{"compound": "Na2(N3)F", "space_group": "No. 12", "method": "an optimally tuned hybrid (PBE-based)", "computed excess of the least direct gap over the band gap, by the optimally tuned hybrid [eV]": 0.24, "tuned share of exact exchange at short range [%]": 43.3, "spread of the Wannier function that it's tuned on [Å²]": 2.47}
{"compound": "Ba2CrF6", "space_group": "No. 139", "method": "r2SCAN+U", "remark": "the magnetic order is undecided", "largest atomic moment [μB]": 3.08, "magnetisation [T]": 0.33, "lead of parallel spins over the best other order [meV per magnetic atom]": 0.2}
{"compound": "SrSO4", "space_group": "P6222", "method": "r²SCAN", "net magnetic moment [μB/atom]": 0.00}
{"compound": "AgTaSe3", "space_group": "No. 62", "method": "r2SCAN+rVV10", "density [g/cm³]": 7.10, "energy above competing phases [meV/atom]": 62, "cohesive energy [eV/atom]": 4.48}
{"compound": "CsTl4BrF4", "space_group": "No. 65", "system": "gap: HSE06, wavelength: 589, thickness: 500", "method": "an independent-particle absorption spectrum (r2SCAN+rVV10, shifted to HSE06's gap)", "computed height of the onset of absorption above the band gap [eV]": 0.05, "spread of the onset of absorption between polarisations [eV]": 0.40, "absorption coefficient at 589 nm [per μm]": 0.00, "limiting solar efficiency of a film 500 nm thick [%]": 0.6, "refractive index at 589 nm": 2.05, "birefringence at 589 nm": 0.054}
{"compound": "HgVCl3", "space_group": "No. 194", "method": "r2SCAN+U", "density [g/cm³]": 4.46}
{"compound": "CoTcO3", "space_group": "No. 70", "method": "r2SCAN+U", "net magnetic moment [μB/atom]": 0.00}
{"compound": "MgPtO3", "space_group": "No. 70", "method": "r2SCAN+U", "net magnetic moment [μB/atom]": 0.00}
{"compound": "K3(H2SO4)(HSO4)3", "space_group": "No. 1", "method": "r²SCAN", "formation energy [eV/atom]": -1.53}
{"compound": "SiAsH", "space_group": "No. 148", "method": "LAK", "computed band gap in LAK [eV]": 2.60}
{"compound": "Ag3Au5S4", "space_group": "No. 2", "method": "HSE06", "computed least direct gap [eV]": 1.82}
{"compound": "La3NSe3", "space_group": "No. 62", "system": "start: r²SCAN", "method": "G0W0 from r2SCAN", "least direct gap by G0W0 from r2SCAN [eV]": 2.26, "excess of the least direct gap over the band gap by G0W0 from r2SCAN [eV]": 0.00}
{"compound": "Cu2ZnB2S5", "space_group": "No. 1", "method": "HSEsol", "volume [Å³/atom]": 14.8}
{"compound": "RbCu2Br3", "space_group": "No. 63", "method": "r²SCAN", "volume [Å³/atom]": 28.5}
{"compound": "Sr2MnInO5", "space_group": "Ima2", "method": "r2SCAN+U", "formation energy [eV/atom]": -2.45}
{"compound": "Y2RuRh", "space_group": "No. 225", "method": "r²SCAN", "net magnetic moment [μB/atom]": 0.00}